First-principles data

## HfZrO4 in Pc, Ti on Hf's site, polar orthorhombic phase, Hf and Zr in alternate (001) planes, charge -1, spin 1/2, about C1 symmetry, nucleus: O with 2 Zr at 2.12 to 2.24 Å, 1 Ti at 2.14 Å and 1 Hf at 2.21 Å, 2.14 Å from the atom with the most spin
HSE06 results
¹⁷O A-tensor eigenvalue of smallest magnitude: -1.38 MHz
¹⁷O A-tensor eigenvalue of intermediate magnitude: 4.07 MHz
largest-magnitude principal value of the ¹⁷O hyperfine tensor: 4.23 MHz
core spin-polarisation contribution to A_iso(¹⁷O): 0.26 MHz

## alpha-quartz silicon dioxide in P3_221, trigonal, phosphorus–carbon complex (P_Si–C_O), charge 0, spin 1/2, about C1 symmetry, nucleus: O with 1 P at 1.57 Å and 1 Si at 1.64 Å, 2.65 Å from the atom with the most spin
HSE06 results
¹⁷O A-tensor eigenvalue of smallest magnitude: -21.0 MHz
¹⁷O A-tensor eigenvalue of intermediate magnitude: -21.4 MHz
largest-magnitude principal value of the ¹⁷O hyperfine tensor: -39.8 MHz
core spin-polarisation contribution to A_iso(¹⁷O): 4.29 MHz

## monoclinic hafnium dioxide, hafnium-site iron (Fe_Hf), charge 0, spin 2, about C1 symmetry, nucleus: O with 1 Fe at 2.06 Å and 3 Hf at 2.17 to 2.42 Å, 2.06 Å from the atom with the most spin
HSE06 results
remark: the ground state is unsure
¹⁷O A-tensor eigenvalue of smallest magnitude: -2.02 MHz
¹⁷O A-tensor eigenvalue of intermediate magnitude: -5.75 MHz
largest-magnitude principal value of the ¹⁷O hyperfine tensor: -7.18 MHz
core spin-polarisation contribution to A_iso(¹⁷O): -0.14 MHz

## alpha-Al2O3 in R-3c, Ge on Al's site, charge -2, spin 1/2, about C3 symmetry, nucleus: O with 4 Al at 1.87 to 1.99 Å, 2.86 Å from the atom with the most spin, mean of 3 alike
HSE06 results
remark: this charge is never the stable one
¹⁷O A-tensor eigenvalue of smallest magnitude: -50.5 MHz
¹⁷O A-tensor eigenvalue of intermediate magnitude: -50.5 MHz
largest-magnitude principal value of the ¹⁷O hyperfine tensor: -66.8 MHz
core spin-polarisation contribution to A_iso(¹⁷O): 3.40 MHz